DFT results

Task: estimate the SevenNet-l3i5 (machine-learned potential) result for F on the S site (site 1 of 3) in HgS in P6₃mc (1 in 18).
Answer: substitution energy -1.62 eV

Q: What does PET-OMat-S (machine-learned potential) give for Sn on the Sb site in a sheet of ScSbSeTe₂ (1 in 7)?
A: The substitution energy is -0.66 eV.